Calculated properties

Within mTASK, a neutral vacant Ta site in cubic Ta2CrFe (space group Fm-3m) (calculated in a cell of 32 atoms) (remark: doubtful) is found to have a net μ_spin per cell of 20.96 μB.

A Cd substitutional on Al (site 2 of 4) in trigonal ScIn3Al4N8 (space group P3m1) (doped with 25% cadmium) was studied in r2SCAN (remark: doubtful: the moment doesn't fit the electron count, so bands are partly filled on this k-mesh), where its net μ_spin per cell equals 0.900 μB and its largest on-site spin moment equals 0.611 μB.

Within r2SCAN, a Cu substitutional on Mg in monoclinic MgV2O6 (space group C2/c) (on 1 of 4 sublattice sites) is found to have a net μ_spin per cell of 1 μB and a largest on-site spin moment of 0.698 μB.

Within PBEsol, a H substitutional on O (3-fold site) in monoclinic LuSeO3F (space group P2_1/m) (on 1 of 12 sublattice sites) (remark: doubtful: the cell isn't fully relaxed) is found to have a net μ_spin per cell of 1 μB and a largest on-site spin moment of 0.169 μB.

A neutral S vacancy in CsFeS2O8 (space group P-3) (36-atom cell) was studied in r²SCAN+rVV10 (remark: not the ground state), where its net μ_spin per cell equals 15 μB and its largest on-site spin moment equals 4.089 μB.

Within MS-PBEl, an O substitutional on F in cubic Cs2NaTlF6 (space group Fm-3m) (doped with 4.17% oxygen) is found to have a net μ_spin per cell of 1 μB and a largest on-site spin moment of 0.768 μB.

A Pb substitutional on Ga (site 2 of 3) in monoclinic In2Ga3AlP6 (space group Pm) (on 1 of 6 sublattice sites) was studied in PBEsol+D3 (remark: doubtful), where its net μ_spin per cell equals 0.036 μB and its largest on-site spin moment equals 0.004 μB.

An Al substitutional on Zn in trigonal Mg3Cd2ZnS6 (space group P3m1) (on 1 of 4 sublattice sites) was studied in PBEsol (remark: doubtful: the moment doesn't fit the electron count, so bands are partly filled on this k-mesh), where its net μ_spin per cell equals 0.546 μB and its largest on-site spin moment equals 0.033 μB.

Within optB86b-vdW, a neutral Mg vacancy (site 2 of 4) in MgZnSe2 (space group Cm) (32-atom cell) (remark: doubtful: the moment doesn't fit the electron count, so bands are partly filled on this k-mesh) is found to have a net μ_spin per cell of 1.864 μB and a largest on-site spin moment of 0.287 μB.

Within PBEsol+U, a Cu substitutional on vanadium in alpha-V2O5 (on 1 of 8 sublattice sites) is found to have a net μ_spin per cell of 2 μB and a largest on-site spin moment of 1.569 μB.

A C substitutional on N (site 6 of 8) in rhombohedral Ga2AlB5N8 (space group R3m) (doped with 3.12% carbon) was studied in PBEsol (remark: doubtful), where its net μ_spin per cell equals 0.120 μB and its largest on-site spin moment equals 0.033 μB.

A Ru substitutional on Cu in chalcopyrite CuBSe2 (space group I-42d) (on 1 of 8 sublattice sites) was studied in PBEsol (remark: doubtful), where its net μ_spin per cell equals 0.007 μB and its largest on-site spin moment equals 0.003 μB.